{"compound": "heazlewoodite (Ni3S2)", "method": "DFT (PBE)", "density of states within about 0.2 eV of the Fermi level [states/eV per atom]": 0.420}
{"compound": "ZnSn3O4", "space_group": "Pmm2, #25", "method": "HSE03", "calculated widest gap near the Fermi level [eV]": 0.929, "calculated gap between filled and empty levels [eV]": 0.929}
{"compound": "NbTiZrN3", "space_group": "I4mm, #107", "method": "DFT (PBEsol)", "density of states within about 0.4 eV of the Fermi level [states/eV per atom]": 0.409}
{"compound": "WC-type TaN", "system": "H_i[0] center, 36-atom cell", "method": "r2SCAN meta-GGA", "density of states within about 0.4 eV of the Fermi level [states/eV per atom]": 0.065}
{"compound": "B2 CoFe(110) surface", "space_group": "Pm-3m, #221", "system": "8.0 Å film", "method": "EAM (force field)", "surface energy [J/m2]": 1.75}
{"compound": "SnPb4S2Te3(11-20) surface", "space_group": "R-3m, #166", "system": "8.8 Å film", "method": "DFT (PBEsol)", "electron affinity [eV]": 3.78}
{"compound": "MgZnSe2", "space_group": "R3m", "system": "(11-20) surface, 6.1 Å film", "method": "RPBE", "ionization energy [eV]": 5.72}
{"compound": "WVS4", "space_group": "P-6m2", "system": "neutral S vacancy (next to 3 W), 24-atom cell", "method": "PBE+D3(BJ)", "density of states within about 0.4 eV of the Fermi level [states/eV per atom]": 0.341, "spin polarisation near the Fermi level [%]": -21.70, "net spin moment of the cell [μB]": 3.128, "largest spin moment on one atom [μB]": 0.725}
{"compound": "Al3Zr", "space_group": "C2/m, #12", "system": "W_Zr center, 1 in 8", "method": "LAK", "remark": "doubtful: it includes the strain energy of another functional's geometry", "substitution energy [eV]": 2.18}
{"compound": "NiSi", "system": "(001) thin film, about 11 Å thick", "method": "optB86b-vdW", "work function [eV]": 4.58}
{"compound": "ordered BaZr0.5Ti0.5O3", "space_group": "Cm, #8", "system": "V_O[0] center (next to 2 Zr), 30-atom cell", "method": "DFT (PBEsol)", "remark": "doubtful: the moment doesn't fit the electron count, so bands are partly filled on this k-mesh", "net spin moment of the cell [μB]": 1.383, "largest spin moment on one atom [μB]": 0.070}
{"compound": "Sc3In2N5", "space_group": "I4/mmm", "method": "DFT (PBEsol)", "elastic constant C33 [GPa]": 332.7, "elastic constant C44 [GPa]": 139.2, "Poisson's ratio (Hill average)": 0.232, "longitudinal speed of sound in a polycrystal [km/s]": 7.775, "transverse speed of sound in a polycrystal [km/s]": 4.594, "elastic Debye temperature [K]": 666.3}
{"compound": "Si3C2Ge", "space_group": "P21", "system": "Bi substituting for Ge, 1 in 4", "method": "r2SCAN+SOC", "density of states within about 0.4 eV of the Fermi level [states/eV per atom]": 0.122}
{"compound": "NbTa5N6", "space_group": "P-62m, #189", "system": "C_N center (next to 1 Nb and 4 Ta), 16.7% C", "method": "TPSS", "density of states within about 0.4 eV of the Fermi level [states/eV per atom]": 0.125}
{"compound": "arsenopyrite-type RuSbS(001) surface", "system": "8.6 Å film", "method": "DFT-LDA", "work function [eV]": 4.88}
{"compound": "Hg2AsI(11-20) surface", "space_group": "R3m, #160", "system": "4.4 Å film", "method": "DFT-LDA", "surface energy [J/m2]": 0.16}
{"compound": "ordered Si0.25Ge0.75O2", "space_group": "C2, #5", "method": "DFT (PBE)", "volume [Å³/atom]": 15.5}
{"compound": "AlPt2Mg(001) surface", "space_group": "P2_1, #4", "system": "10.0 Å film", "method": "r2SCAN meta-GGA", "remark": "doubtful", "density of states within about 0.2 eV of the Fermi level [states/eV per atom]": 0.384}
{"compound": "CdTe(110) surface", "system": "11.7 Å film", "method": "DFT (PBE)", "ionization energy [eV]": 5.28, "measured": "ionisation energy = 5.78 eV ((110) face, photothreshold)"}
{"compound": "Al2GaN3", "system": "(010) thin film, about 14 Å thick ({110} on the underlying cubic axes), with In for the outermost Al", "method": "DFT (PBEsol)", "electron affinity [eV]": 4.28}
{"compound": "ZnGeHf2O6", "space_group": "R3", "method": "DFT (PBEsol)", "density [g/cm³]": 8.156, "mean distance to the nearest neighbour [Å]": 2.056, "lattice constant a [Å]": 5.419, "mean distance from Hf to its 6 nearest neighbours [Å]": 2.081}
{"compound": "TiSi", "space_group": "Cmmm, #65", "system": "V_Ti[0] center, 32-atom cell", "method": "DFT (PBEsol)", "mean outward shift of the defect site's first shell of neighbours [Å]": -0.059, "largest shift of a host atom [Å]": 0.145}
{"compound": "SnTiS2Te2", "space_group": "P3m1, #156", "system": "V_S[0] center (next to 3 Ti), 24-atom cell, from the pure elements", "method": "PET-OMat-S (machine-learned potential)", "remark": "doubtful: it includes the strain energy of another functional's geometry", "formation energy [eV]": 2.74}
{"compound": "WTiSi4(110) surface", "space_group": "F222, #22", "system": "8.2 Å film", "method": "PW91", "density of states within about 0.2 eV of the Fermi level [states/eV per atom]": 0.523}